Calculated properties

Crystal	Symmetry	System	Functional	Theoretical energy band gap [eV]
yttrium bismuth oxide Y3BiO6	R-3, #148	start: r²SCAN	GW (G₀W₀@r2SCAN)	4.40
In2AlAsSe3	Cm, #8	-	HSE06+D3	1.50
LuPd2Cu	Pnma	-	DFT (r2SCAN)	0.00
potassium barium tantalum oxide K2BaTa2O7	I4/mmm, #139	-	hybrid DFT (HSE06)	3.59